DFT results

According to DD-PBE0, the O-site N dopant in amorphous InGaZnO (In/Ga/Zn = 2/1/2) (O site coordinated by one Zn (1.88 Å), one Ga (2.07 Å) and two In (2.16, 2.34 Å) in the pristine host) (remark: a learned potential made the glass; not checked against measurements, and a related check on crystals missed; one site in one model) has a reaction energy for filling the oxygen vacancy with ½N2 (charge state 0 → -1, Fermi level at the CBM, negative if favorable) of -0.10 eV and a reaction energy for filling the oxygen vacancy with ½N2 (charge state +2 → -1, Fermi level at the CBM, negative if favorable) of -0.11 eV.

At the DD-PBE0 level, substitutional F on the O site in amorphous In-Ga-O (In:Ga = 1:2) (Ga–O bond distances of 1.86, 1.87 and 2.06 Å at this oxygen site before the defect is introduced) (remark: a learned potential made the glass; not checked against measurements; one site in one model) shows a reaction energy for filling the oxygen vacancy with ½F2 (charge state 0 → +1, Fermi level at the CBM, negative if favorable) of -4.17 eV and a reaction energy for filling the oxygen vacancy with ½F2 (charge state +2 → +1, Fermi level at the CBM, negative if favorable) of -4.70 eV.

At the HSE06 (relaxed in HSE06) level, substitutional Cl on the O site in amorphous In-Zn-O (In:Zn = 2:1) (average over sites) (remark: a learned potential made the glass; not checked against measurements; the sites that gave a value needn't be typical) shows a reaction energy for filling the oxygen vacancy with ½Cl2 (charge state 0 → +1, Fermi level at the CBM, negative if favorable) of -1.97 eV.

According to HSE06 (relaxed in HSE06), F on O's site in amorphous In-Ga-Zn oxide (In:Ga:Zn = 4:1:1) (at an O site originally bonded to In at 2.08 Å, In at 2.12 Å, In at 2.13 Å) (remark: a learned potential made the glass; not checked against measurements; one site in one model) has a reaction energy for filling the oxygen vacancy with ½F2 (charge state 0 → +1, Fermi level at the CBM, negative if favorable) of -4.62 eV and a reaction energy for filling the oxygen vacancy with ½F2 (charge state +2 → +1, Fermi level at the CBM, negative if favorable) of -4.30 eV.

According to r²SCAN, substitutional Cl on the O site in amorphous In-Ga-O (In:Ga = 3:1) (average over sites) (remark: a learned potential made the glass; not checked against measurements; the sites that gave a value needn't be typical) has a reaction energy for filling the oxygen vacancy with ½Cl2 (charge state 0 → +1, Fermi level at the CBM, negative if favorable) of -1.99 eV.

According to r²SCAN, the O-site F dopant in amorphous InGaZnO (In/Ga/Zn = 1/2/1) (in place of an O atom that had two Ga neighbors at 1.85 and 1.86 Å and one In neighbor at 2.22 Å) (remark: a learned potential made the glass; not checked against measurements; one site in one model) has a reaction energy for filling the oxygen vacancy with ½F2 (charge state 0 → +1, Fermi level at the CBM, negative if favorable) of -5.23 eV and a reaction energy for filling the oxygen vacancy with ½F2 (charge state +2 → +1, Fermi level at the CBM, negative if favorable) of -4.13 eV.

At the r²SCAN level, substitutional Cl at the O site in amorphous InGaZnO4 quenched at 3 K/ps (O site coordinated by one Ga (1.85 Å), one Zn (1.96 Å) and two In (2.16, 2.38 Å) in the pristine host) (remark: a learned potential made the glass; not checked against measurements; one site in one model) shows a reaction energy for filling the oxygen vacancy with ½Cl2 (charge state 0 → +1, Fermi level at the CBM, negative if favorable) of -1.04 eV and a reaction energy for filling the oxygen vacancy with ½Cl2 (charge state +2 → +1, Fermi level at the CBM, negative if favorable) of -2.30 eV.

At the HISS level, the O-site F dopant in amorphous InGaZnO (In/Ga/Zn = 2/1/1) (parent site O, CN = 4: Zn (1.98 Å), In (2.07, 2.15, 2.28 Å)) (remark: a learned potential made the glass; not checked against measurements; one site in one model) shows a reaction energy for filling the oxygen vacancy with ½F2 (charge state 0 → +1, Fermi level at the CBM, negative if favorable) of -4.16 eV and a reaction energy for filling the oxygen vacancy with ½F2 (charge state +2 → +1, Fermi level at the CBM, negative if favorable) of -5.07 eV.

At the r²SCAN level, F on O's site in amorphous In-Ga-Zn oxide (In:Ga:Zn = 1:1:2) (at an O site originally bonded to Zn at 1.93 Å, Zn at 2.01 Å, In at 2.08 Å, Zn at 2.11 Å) (remark: a learned potential made the glass; not checked against measurements; one site in one model) shows a reaction energy for filling the oxygen vacancy with ½F2 (charge state 0 → +1, Fermi level at the CBM, negative if favorable) of -4.07 eV and a reaction energy for filling the oxygen vacancy with ½F2 (charge state +2 → +1, Fermi level at the CBM, negative if favorable) of -4.27 eV.

At the r²SCAN level, substitutional Cl on the O site in amorphous Ga-Zn-O (Ga:Zn = 1:1) (O site originally coordinated by Ga (1.79 Å) and two Zn (1.90 and 1.95 Å)) (remark: a learned potential made the glass; not checked against measurements; one site in one model) shows a reaction energy for filling the oxygen vacancy with ½Cl2 (charge state 0 → +1, Fermi level at the CBM, negative if favorable) of -1.76 eV and a reaction energy for filling the oxygen vacancy with ½Cl2 (charge state +2 → +1, Fermi level at the CBM, negative if favorable) of -2.98 eV.

At the HSE06 (relaxed in HSE06) level, the O-site Cl dopant in amorphous InGaZnO (In/Ga/Zn = 3/1/1) (In–O bond distances of 2.06, 2.06 and 2.17 Å at this oxygen site before the defect is introduced) (remark: a learned potential made the glass; not checked against measurements; one site in one model) shows a reaction energy for filling the oxygen vacancy with ½Cl2 (charge state 0 → +1, Fermi level at the CBM, negative if favorable) of -1.59 eV.

At the HSE level, substitutional F on the O site in amorphous In-Zn-O (In:Zn = 1:1) (O site, originally CN = 4 with r(O–In) = 2.10, 2.14, 2.17, 2.18 Å) (remark: a learned potential made the glass; not checked against measurements; one site in one model) shows a reaction energy for filling the oxygen vacancy with ½F2 (charge state 0 → +1, Fermi level at the CBM, negative if favorable) of -4.35 eV and a reaction energy for filling the oxygen vacancy with ½F2 (charge state +2 → +1, Fermi level at the CBM, negative if favorable) of -3.71 eV.

According to r²SCAN, substitutional Cl on the O site in amorphous In-Zn-O (In:Zn = 1:3) (parent site O, CN = 4: Zn (2.02 Å), In (2.11, 2.11, 2.45 Å)) (remark: a learned potential made the glass; not checked against measurements; one site in one model) has a reaction energy for filling the oxygen vacancy with ½Cl2 (charge state 0 → +1, Fermi level at the CBM, negative if favorable) of -1.97 eV and a reaction energy for filling the oxygen vacancy with ½Cl2 (charge state +2 → +1, Fermi level at the CBM, negative if favorable) of -0.69 eV.

At the HISS level, one Cl atom replacing one O atom in a-In2O3 (O site, originally CN = 4 with r(O–In) = 2.06, 2.13, 2.21, 2.44 Å) (remark: a learned potential made the glass; not checked against measurements; one site in one model) shows a reaction energy for filling the oxygen vacancy with ½Cl2 (charge state 0 → +1, Fermi level at the CBM, negative if favorable) of -1.85 eV.

According to r²SCAN, the O-site F dopant in amorphous InGaZnO (In/Ga/Zn = 10/1/1) (parent site O, CN = 4: Zn (2.03 Å), In (2.13, 2.16, 2.37 Å)) (remark: a learned potential made the glass; not checked against measurements; one site in one model) has a reaction energy for filling the oxygen vacancy with ½F2 (charge state 0 → +1, Fermi level at the CBM, negative if favorable) of -4.63 eV and a reaction energy for filling the oxygen vacancy with ½F2 (charge state +2 → +1, Fermi level at the CBM, negative if favorable) of -3.93 eV.

At the HSE06 (relaxed in HSE06) level, substitutional N on the O site in amorphous In-Ga-O (In:Ga = 1:5) (in place of an O atom that had two Ga neighbors at 1.82 and 1.85 Å and one In neighbor at 2.13 Å) (remark: a learned potential made the glass; not checked against measurements, and a related check on crystals missed; one site in one model) shows a reaction energy for filling the oxygen vacancy with ½N2 (charge state 0 → -1, Fermi level at the CBM, negative if favorable) of -0.49 eV and a reaction energy for filling the oxygen vacancy with ½N2 (charge state +2 → -1, Fermi level at the CBM, negative if favorable) of -2.43 eV.

At the DD-PBE0 level, substitutional N on the O site in amorphous In-Ga-O (In:Ga = 1:1) (in place of an O atom that had two Ga neighbors at 1.88 and 1.93 Å and one In neighbor at 2.17 Å) (remark: a learned potential made the glass; not checked against measurements, and a related check on crystals missed; one site in one model) shows a reaction energy for filling the oxygen vacancy with ½N2 (charge state 0 → -1, Fermi level at the CBM, negative if favorable) of -0.13 eV and a reaction energy for filling the oxygen vacancy with ½N2 (charge state +2 → -1, Fermi level at the CBM, negative if favorable) of -0.19 eV.

According to HISS, the O-site N dopant in amorphous InGaZnO (In/Ga/Zn = 5/1/6) (In–O bond distances of 2.14, 2.20 and 2.21 Å at this oxygen site before the defect is introduced) (remark: a learned potential made the glass; not checked against measurements, and a related check on crystals missed; one site in one model) has a reaction energy for filling the oxygen vacancy with ½N2 (charge state 0 → -1, Fermi level at the CBM, negative if favorable) of 1.51 eV and a reaction energy for filling the oxygen vacancy with ½N2 (charge state +2 → -1, Fermi level at the CBM, negative if favorable) of 1.30 eV.

According to HSE, substitutional Cl on the O site in amorphous In-Zn-O (In:Zn = 1:2) (site: O, original first shell: 3 Zn at 1.92/1.99/2.08 Å + 1 In at 2.10 Å) (remark: a learned potential made the glass; not checked against measurements; one site in one model) has a reaction energy for filling the oxygen vacancy with ½Cl2 (charge state 0 → +1, Fermi level at the CBM, negative if favorable) of -1.37 eV and a reaction energy for filling the oxygen vacancy with ½Cl2 (charge state +2 → +1, Fermi level at the CBM, negative if favorable) of -1.05 eV.

According to HISS, the O-site F dopant in amorphous InGaZnO (In/Ga/Zn = 1/4/1) (in place of an O atom that had two Ga neighbors at 1.81 and 1.91 Å and one In neighbor at 2.12 Å) (remark: a learned potential made the glass; not checked against measurements; one site in one model) has a reaction energy for filling the oxygen vacancy with ½F2 (charge state 0 → +1, Fermi level at the CBM, negative if favorable) of -5.05 eV and a reaction energy for filling the oxygen vacancy with ½F2 (charge state +2 → +1, Fermi level at the CBM, negative if favorable) of -4.73 eV.

At the HISS level, the O-site Cl dopant in amorphous InGaZnO (In/Ga/Zn = 1/3/6) (O site originally coordinated by Ga (1.83 Å), Zn (2.04 Å) and In (2.13 Å)) (remark: a learned potential made the glass; not checked against measurements; one site in one model) shows a reaction energy for filling the oxygen vacancy with ½Cl2 (charge state 0 → +1, Fermi level at the CBM, negative if favorable) of -2.63 eV and a reaction energy for filling the oxygen vacancy with ½Cl2 (charge state +2 → +1, Fermi level at the CBM, negative if favorable) of -2.95 eV.

According to HSE06 (relaxed in HSE06), substitutional Cl on the O site in amorphous Ga-Zn-O (Ga:Zn = 1:5) (average over sites) (remark: a learned potential made the glass; not checked against measurements) has a reaction energy for filling the oxygen vacancy with ½Cl2 (charge state 0 → +1, Fermi level at the CBM, negative if favorable) of -1.45 eV and a reaction energy for filling the oxygen vacancy with ½Cl2 (charge state +2 → +1, Fermi level at the CBM, negative if favorable) of -2.45 eV.

At the HISS level, substitutional N on the O site in amorphous Ga-Zn-O (Ga:Zn = 1:2) (parent site O, CN = 4: Ga (1.85 Å), Zn (1.97, 2.02, 2.12 Å)) (remark: a learned potential made the glass; not checked against measurements, and a related check on crystals missed; one site in one model) shows a reaction energy for filling the oxygen vacancy with ½N2 (charge state 0 → -1, Fermi level at the CBM, negative if favorable) of -0.10 eV and a reaction energy for filling the oxygen vacancy with ½N2 (charge state +2 → -1, Fermi level at the CBM, negative if favorable) of -1.53 eV.

According to r²SCAN, substitutional Cl on the O site in amorphous In-Zn-O (In:Zn = 5:1) (O site originally coordinated by Zn (1.93 Å) and two In (2.10 and 2.14 Å)) (remark: a learned potential made the glass; not checked against measurements; one site in one model) has a reaction energy for filling the oxygen vacancy with ½Cl2 (charge state 0 → +1, Fermi level at the CBM, negative if favorable) of -3.28 eV and a reaction energy for filling the oxygen vacancy with ½Cl2 (charge state +2 → +1, Fermi level at the CBM, negative if favorable) of -1.53 eV.